When a Ga atom (neighbours O at 1.88, 1.90, 1.96 and 2.00 Å; H at 1.68 Å; nearest metal In at 2.95 Å; 1.68 Å from the defect) at an O vacancy holding two H (charge +2; as one H on metal and a hydroxyl; the missing O was bonded to 2 In, 1 Ga and 1 Zn; nearest metals Ga at 2.0 Å, In at 2.2 Å, Zn at 2.5 Å, In at 2.5 Å and Zn at 3.2 Å) in amorphous form of InGaZnO4 is calculated with LAK on r2SCAN geometries (remark: such values missed their lab check; a learned potential made the glass), the quadrupole coupling C_Q of ⁷¹Ga is -8.8 MHz and the field-gradient asymmetry η is 0.70. We ran scalar-relativistic r2SCAN on a neutral Fe atom interacting with a neutral Co atom in vacuum (for the lowest-energy unrestricted determinant found) (remark: spin-contaminated, so the true ground state's may differ) and found that its net number of unpaired spins (0.8 Å apart) is 1. We ran r2SCAN on Si on Hf's site next to a vacancy of O in HfZrO4 in Pc (polar orthorhombic phase, Hf and Zr in alternate (001) planes, charge +2, on the O site with 2 Hf at 2.04 to 2.14 Å and 1 Zr at 2.17 Å) (remark: such values missed their lab check) and found that its initial-state O 1s binding-energy shift from the perfect crystal (one atom 4.0 Å from the defect's centre, the lower in value of 2 sorts there) is 0.32 eV, its initial-state O 1s binding-energy shift from the perfect crystal (one atom 4.0 Å from the defect's centre, the higher in value of 2 sorts there) is 0.49 eV and its initial-state O 1s binding-energy shift from the perfect crystal (one atom 4.9 Å from the defect's centre) is 0.60 eV. We ran r2SCAN+rVV10 with HSE06 band edges on substitutional gallium on the aluminum site (Ga(Al)) in aluminum antimonide (AlSb) in F-43m (under the most favourable growth conditions for the dopant, Δμ_Ga = -0.41 eV and Δμ_Al = -0.48 eV relative to the elemental phases) (remark: the defect may not keep this charge in a larger cell; not checked against measurements) and found that its formation energy with Fermi level at valence band top (charge -1) is 2.15 eV. We ran r2SCAN+rVV10 on bis(ethylbenzene)molybdenum adsorbed on methylated a-SiO2 representing SiOCH, with surface densities of 2.8 nm⁻² for Si-CH3 and 1.4 nm⁻² for OH (supercell area of 1.45 nm²) (remark: not checked against measurements; one patch of a glass that a learned potential made; the slab may have a lower form) and found that its molecular adsorption energy (negative if bound) is -0.90 eV. When N_O in amorphous In-Ga oxide (In:Ga = 1:2) (site average) is calculated with HSE06 (remark: a learned potential made the glass; not checked against measurements, and a related check on crystals missed; a single hole may be bound too weakly), the transition level below conduction band (+1/0) is 0.94 eV, the transition level below conduction band (0/-1) is 1.15 eV, the transition level above valence band (+1/0) is 1.98 eV and the transition level above valence band (0/-1) is 1.76 eV. We ran PW6B95-D3(BJ)//ωB97X-D3(BJ) on the gas-phase ligand exchange Ru(EtCp)2 + Al(CH3)3 → Ru(EtCp)(CH3) + Al(EtCp)(CH3)2 (remark: not checked against measurements) and found that its transition-state enthalpy at 298 K (relative to the separated reactants, singlet path, step 1 of 2) is 127.9 kJ/mol. When an O atom (bonded to 3 In and 1 Zn at 1.99 to 2.38 Å) in a-In-Zn-O (cation ratio In:Zn = 1:3) (undefected host, quenched structure no. 2) is calculated with r2SCAN with semicore states (remark: such values missed their lab check; a learned potential made the glass), the quadrupole coupling C_Q of ¹⁷O is 1.52 MHz.